At1 Cu1 O6 Sr1 (space group No. 149) was studied in r2SCAN+U, where its average Bader volume of Sr equals 17.8 Å³, its average Bader volume of Cu equals 7.7 Å³, its average Bader volume of At equals 11.4 Å³ and its average Bader volume of O equals 15.4 Å³.
Co1 Cr1 Cu1 O4 (space group No. 91) was studied in r2SCAN+U, where its occupation n_3d per Cu atom equals 9.2, its Cu 3d-band center vs. VBM (occupied states) equals -3.82 eV, its occupation n_3d per Co atom equals 7.2, its Co 3d-band center vs. VBM (occupied states) equals -2.61 eV, its occupation n_3d per Cr atom equals 4.1 and its Cr 3d-band center vs. VBM (occupied states) equals -2.33 eV.
Within DFT (r2SCAN), La6NiAl2 (space group P-62m) is found to have an occupation n_3p per Al atom of 2.0 and an aluminum 3p band centre (filled states only, Fermi level at zero) of -1.25 eV.
Ba1 Ga1 In11 (space group No. 12) was studied in DFT (r2SCAN), where its unscreened Drude plasma frequency ħω_p equals 5.45 eV, its lowest bare plasma energy over all polarisations equals 5.27 eV, its energy of the lowest plasmon mode equals 10.83 eV, its −ε_1/ε_2 at 633 nm equals 1.4, its α_s (opaque sample) equals 17 % and its luminous transmittance T_lum for a 10 nm thin film equals 14 %.
Within r2SCAN+SOC, N1 O3 Sr2 Ta1 (space group No. 63) is found to have a valence-band spin splitting Δ_v of 0.00 meV, a spin-splitting parameter α of the valence band of 0.00 eV Å, a spin-orbit-induced spin splitting in the conduction band of 0.00 meV and a spin-splitting strength α in the conduction band of 0.00 eV Å.
Ag1 Al3 Ca2 Zn4 (space group No. 115) was studied in DFT (r2SCAN), where its spectral reflectance R(λ) at 450 nm equals 54 %, its spectral reflectance R(λ) at 550 nm equals 54 %, its spectral reflectance R(λ) at 633 nm equals 69 % and its spectral reflectance R(λ) at 650 nm equals 70 %.
La1 Sr1 Zn10 (space group No. 47) was studied in DFT (r2SCAN) (remark: metallic, and in good metals electrons carry most of the heat), where its ratio of bulk modulus to shear modulus equals 1.80, its longitudinal sound velocity v_L equals 4.32 km/s, its v_t equals 2.44 km/s, its average speed of sound equals 2.71 km/s, its Debye temperature equals 308 K and its minimum lattice thermal conductivity equals 0.74 W/m-K.
B6 Ta1 Ti4 (space group No. 65) was studied in DFT (r2SCAN), where its density of states at the Fermi energy equals 0.41 per eV per atom.
Ge4 Pd2 Pt1 (space group No. 12) was studied in DFT (r2SCAN), where its distance between nearest germanium atoms equals 2.49 Å, its nearest-neighbour Pd–Ge distance equals 2.52 Å and its nearest-neighbour Pt–Ge distance equals 2.53 Å.
Fe2MnSi (space group P4/mmm) was studied in DFT (r2SCAN), where its spectral reflectance R(λ) at 450 nm equals 57 %, its spectral reflectance R(λ) at 550 nm equals 59 %, its spectral reflectance R(λ) at 633 nm equals 61 % and its spectral reflectance R(λ) at 650 nm equals 62 %.
Ac2 Na3 Pu1 Se6 (space group No. 12) was studied in r2SCAN+rVV10, where its ΔE to next VB (same spin) equals 0.11 eV and its energy offset to the valence-band maximum of the other spin channel equals 1.02 eV.
Within DFT (r2SCAN), Al1 Ca1 Zn1 (space group No. 62) (remark: metallic, and in good metals electrons carry most of the heat) is found to have a ratio of bulk modulus to shear modulus of 1.49, a longitudinal sound velocity v_L of 5.40 km/s, a v_t of 3.22 km/s, an average speed of sound of 3.56 km/s, a Debye temperature of 382 K and a minimum lattice thermal conductivity of 0.85 W/m-K.
Rh6 Sb1 Zn5 (space group No. 71) was studied in DFT (r2SCAN) (remark: metallic, and in good metals electrons carry most of the heat), where its ratio of bulk modulus to shear modulus equals 2.28, its longitudinal sound velocity v_L equals 5.37 km/s, its v_t equals 2.83 km/s, its average speed of sound equals 3.16 km/s, its Debye temperature equals 392 K and its minimum lattice thermal conductivity equals 1.1 W/m-K.
NbCo10B3 (space group Fm-3m) was studied in DFT (r2SCAN), where its average Bader volume of Nb equals 12.3 Å³, its average Bader volume of Co equals 10.6 Å³ and its average Bader volume of B equals 7.5 Å³.
Within DFT (r2SCAN), Au4 Cu3 Ga1 (space group No. 65) is found to have a Cu 3d partial density of states at the Fermi level per eV per Cu atom of 0.10, an Au 5d partial density of states at the Fermi level per eV per Au atom of 0.084, a Ga 4s partial density of states at the Fermi level per eV per Ga atom of 0.078 and a Ga 4p partial density of states at the Fermi level per eV per Ga atom of 0.40.
Within DFT (r2SCAN), Gd2RuOsP2O2 (space group P-4m2) is found to have an average Bader volume of Gd of 15.3 Å³, an average Bader volume of Ru of 16.5 Å³, an average Bader volume of Os of 18.7 Å³, an average Bader volume of P of 18.3 Å³ and an average Bader volume of O of 12.7 Å³.
Within r2SCAN+U, Bi1 Fe2 Mg1 O6 (space group No. 146) is found to have a ρλ along the worst axis of 198 ×10⁻¹⁶ Ω m² and a spin polarization of the current of -51 %.
Co1 O4 P1 (space group No. 29) was studied in r2SCAN+U shifted to the HSE06 gap, where its direct absorption onset at α = 1 μm⁻¹ equals 3.04 eV, its theoretical absorption onset energy minus bandgap equals 0.03 eV, its direct absorption onset at α = 10 μm⁻¹ equals 3.11 eV, its absorption coefficient at 589 nm from direct transitions equals 0.00 per μm and its ideal solar cell efficiency for a 0.5 μm thick absorber with direct absorption only equals 4.1 %.
Ba4 La1 Mg5 (space group No. 123) was studied in DFT (r2SCAN), where its nearest-neighbour La–Mg distance equals 3.49 Å and its nearest-neighbour Ba–Mg distance equals 3.76 Å.
Within DFT (r2SCAN), Ca2Cu2As3 (space group Cmcm) is found to have a principal component of the electric field gradient at the copper site of -2.73 ×10²¹ V/m², a η of the EFG at Cu of 0.77, a magnitude of e²qQ/h at the Cu site of 14.5 MHz and a highest zero-field quadrupole resonance frequency of the Cu nuclei of 7.94 MHz.
Cu4 Sc1 Ti1 (space group No. 123) was studied in DFT (r2SCAN), where its occupation n_3d per Sc atom equals 2.1, its scandium 3d band centre (filled states only, Fermi level at zero) equals -2.25 eV, its occupation n_3d per Ti atom equals 3.0, its titanium 3d band centre (filled states only, Fermi level at zero) equals -2.00 eV, its occupation n_3d per Cu atom equals 9.7 and its copper 3d band centre (filled states only, Fermi level at zero) equals -3.46 eV.
As1 Ga1 H1 K1 (space group No. 156) was studied in r2SCAN shifted to the HSE06 gap, where its refractive index perpendicular to the c axis at 589 nm equals 3.29 and its refractive index n_c at 589 nm equals 2.40.
Ca2 Ge1 Te4 (space group No. 62) was studied in r2SCAN+rVV10, where its cell volume per atom equals 35.7 Å^3/atom.
Ag6 Ba1 Sr5 (space group No. 65) was studied in DFT (r2SCAN), where its occupation n_5p per Ba atom equals 6.0, its barium 5p band centre (filled states only, Fermi level at zero) equals -14.20 eV, its occupation n_4d per Ag atom equals 9.9 and its silver 4d band centre (filled states only, Fermi level at zero) equals -4.92 eV.